crystal; symmetry; case; method; remark; result
Zr6RuSn2; P-62m; -; optB88-vdW; -; density of states within about 0.4 eV of the Fermi level 1.032 states/eV per atom
manganese(II) selenide(11-20) surface; P6_3/mmc, #194; 7.5 Å thick; PBEsol; not the ground state; "density of states within about 0.4 eV of the Fermi level 0.892 states/eV per atom; spin polarisation near the Fermi level 2.74 %; largest spin moment on one atom 3.638 μB"
Bi1 Ti6 Zn1; P-6m2, #187; neutral Ti vacancy (site 1 of 2), calculated in a cell of 24 atoms; HISS; -; density of states within about 0.4 eV of the Fermi level 0.634 states/eV per atom
Fe1 Li1 O6 Pb2; R3, #146; neutral O vacancy (next to 1 Fe and 1 Li), calculated in a cell of 40 atoms; r2SCAN; -; "density of states within about 0.4 eV of the Fermi level 0.173 states/eV per atom; spin polarisation near the Fermi level -42.37 %; net spin moment of the cell 8.159 μB; largest spin moment on one atom 2.854 μB"
Ga6 Hf1 Mo1; P4/mmm, #123; substitutional Ti on the Hf site, sublattice concentration 1/4; r2SCAN+D3(BJ); -; density of states within about 0.4 eV of the Fermi level 0.362 states/eV per atom
C15 NbCo2; Fd-3m, #227; substitutional Hf on the Co site, sublattice concentration 1/16; HSE12s; -; density of states within about 0.4 eV of the Fermi level 0.726 states/eV per atom
Ga1 Pt1 Sr1; P-6m2, #187; substitutional Cd on the Ga site, sublattice concentration 1/8; PBEsol; -; density of states within about 0.4 eV of the Fermi level 0.567 states/eV per atom
yttrium dicarbide; C2/m, #12; -; PBEsol; -; density of states within about 0.4 eV of the Fermi level 0.137 states/eV per atom
Al8 Co3 Cu4 Rh1; Imm2, #44; -; LDA; -; density of states within about 0.4 eV of the Fermi level 0.153 states/eV per atom
Ir1 Mn5; P-62m, #189; -; HSE03; -; density of states within about 0.4 eV of the Fermi level 0.934 states/eV per atom
C4 Nb5 Ta1 V2; Pm, #6; -; PBEsol; -; density of states within about 0.4 eV of the Fermi level 0.488 states/eV per atom
C2 Lu1 Mn2; Fddd, #70; -; HSE12s; -; density of states within about 0.4 eV of the Fermi level 0.202 states/eV per atom
FeAl5; I4/mcm; -; r2SCAN+rVV10; -; density of states within about 0.4 eV of the Fermi level 0.572 states/eV per atom
Au1 Ca4 Pd2; R-3m, #166; neutral Pd vacancy, calculated in a cell of 28 atoms; r2SCAN+SOC; -; density of states within about 0.4 eV of the Fermi level 0.515 states/eV per atom
Al4 Sc1 Ta2; I4/mmm, #139; substitutional W on the Sc site, sublattice concentration 1/4; r2SCAN; -; density of states within about 0.4 eV of the Fermi level 0.415 states/eV per atom
HfAu2In; Fm-3m; Pb substituting for In, 1 in 8; r2SCAN+rVV10; -; density of states within about 0.4 eV of the Fermi level 0.322 states/eV per atom
Ba4Cu3O6Se; Im-3m; neutral O vacancy, 28-atom cell; vdW-DF3-opt2; -; density of states within about 0.4 eV of the Fermi level 0.210 states/eV per atom
Cu1 Ga5; I4/mcm, #140; -; WC; doubtful; density of states within about 0.4 eV of the Fermi level 0.334 states/eV per atom
La2 Ni1 Rh3; R-3m, #166; substitutional Au on the Rh site, sublattice concentration 1/12; PBEsol; -; density of states within about 0.4 eV of the Fermi level 0.645 states/eV per atom
In2 La2 Ni1 Pt3; P3m1, #156; -; PBEsol; -; density of states within about 0.4 eV of the Fermi level 0.519 states/eV per atom
Ba1 Cu3 O4; Cmmm, #65; substitutional Li on the Cu site (site 2 of 2), sublattice concentration 1/12; PBEsol; doubtful: the moment doesn't fit the electron count, so bands are partly filled on this k-mesh; "density of states within about 0.4 eV of the Fermi level 0.295 states/eV per atom; spin polarisation near the Fermi level 8.86 %; net spin moment of the cell 1.216 μB; largest spin moment on one atom 0.366 μB"
Co4 Ni1 Ru3; P-4m2, #115; -; r2SCAN; -; "density of states within about 0.4 eV of the Fermi level 1.049 states/eV per atom; spin polarisation near the Fermi level -20.22 %; largest spin moment on one atom 1.970 μB"
Al1 Ga2 Ir3; P4/mmm, #123; substitutional In on the Ga site, sublattice concentration 1/8; AM05; doubtful: the average over energy may be far from the value at the Fermi level itself, and can even change the other way; density of states within about 0.4 eV of the Fermi level 0.275 states/eV per atom
S1 Se5 Sn2 Ta1; P3m1, #156; neutral S on the Se site (site 2 of 5), calculated in a cell of 36 atoms; optB88-vdW; -; density of states within about 0.4 eV of the Fermi level 0.278 states/eV per atom